When the (10-10) surface of Ca2MgRh3 (space group P63/mmc) (4.7 Å film) is calculated with DFT-PBEsol, the work function Φ is 2.90 eV. Experiment gives ZnO (phase not stated) a band gap of 3.37 eV (intrinsic ZnO). When ZnO (space group Pbca, No. 61) is calculated with revM06, the calculated maximum gap around the Fermi energy is 4.443 eV and the calculated energy gap between occupied and unoccupied states is 4.443 eV. We ran DFT-PBEsol on LaCN2F (space group P2_1/m, No. 11) and found that its cell volume per atom is 13.1 Å³ per atom. We ran HSEsol on Ag substituting for Tl in Li2Tl (space group Cmcm) (1 in 12) and found that its DOS within ~0.4 eV of EF is 0.252 states/eV per atom. When KTlS (100) (space group P2_1/m, No. 11) (22.2 Å thick) is calculated with DFT-HSE06, the calculated lowest direct bandgap is 2.376 eV. We ran DFT-HSE06 on C substituting for Ge (next to 4 Si) in SnSiGe2 (space group P-4m2) (1 in 16) and found that its ΔE_sub is 2.43 eV. When Ti6C2N (100) (space group P4_2/mnm, No. 136) (5.0 Å thick) is calculated with DFT-r2SCAN, the surface energy σ is 2.80 J/m². When BaSrSnTiO6 (space group F-43m, No. 216) is calculated with MACE-MPA-0 (machine-learned potential), the Debye temperature from elastic constants is 547.8 K. We ran r²SCAN+D3(BJ) on YSi (space group Cmcm, No. 63) and found that its calculated bandgap is 0.00 eV. When Sc2FePt (space group P4/mmm, No. 123) is calculated with PET-OMat-S (machine-learned potential) (remark: without LO-TO splitting), the highest optical phonon frequency at Γ is 319 cm⁻¹. We ran DFT-PBEsol on PtZnIn (110) (space group F-43m, No. 216) (4.3 Å thick) and found that its work function Φ is 4.47 eV. We ran DFT-PBEsol on a neutral Te interstitial in AgAl2Te4 (space group P-42m) (28-atom cell, from the pure elements) and found that its ΔEf is 0.71 eV. We ran vdW-DF-C09 on W incorporated on the Ti sublattice in Ti2Si3 (space group P6_3/mmc, No. 194) (substitution level 1/16) and found that its DOS within ~0.4 eV of EF is 0.574 states/eV per atom. When NbCrPt14 (space group P-1, No. 2) is calculated with DFT-HSE06 (remark: doubtful: it includes the strain energy of another functional's geometry), the E_mix (ref. NbPt7 and CrPt7, both C2/m) is 0.421 meV atom⁻¹. We ran DD-r²SCANH on As incorporated on the Se sublattice in Cd2HgS2Se (space group Imm2, No. 44) (substitution level 1/5) and found that its net μ_spin per cell is 1 μ_B and its largest atomic spin magnetic moment is 0.231 μ_B. When La2Cu6P3 (10-10) (space group P-62m, No. 189) (6.2 Å thick) is calculated with DFT-PBEsol, the surface energy σ is 1.11 J/m².